At the B3LYP-D4/C-PCM with no outer waters level, [Ta(H3SiO4)2(OH)4]⁻ in aqueous solution (octahedral, singlet, ligand bound by 2 O, protonated at O ×6; ligand, in any protonation state: silicate) shows a harmonic wavenumber of the highest-frequency mode of 3836 cm^-1.